{"formula": "Sc2InN3", "sg": "P4/mmm", "xc": "DFT-r2SCAN", "G_VRH [GPa]": 137.7, "Hill-averaged Young's modulus [GPa]": 336.7, "elastic constant C11 [GPa]": 411.6, "elastic constant C12 [GPa]": 78.29, "elastic constant C13 [GPa]": 126.5}
{"formula": "TiRu3Al2", "sg": "P-3m1", "xc": "PET-OMat-S (machine-learned potential)", "G_VRH [GPa]": 91.20, "Hill-averaged Young's modulus [GPa]": 237.3, "elastic constant C11 [GPa]": 321.2, "elastic constant C12 [GPa]": 137.3, "elastic constant C13 [GPa]": 135.4, "elastic constant C33 [GPa]": 328.4}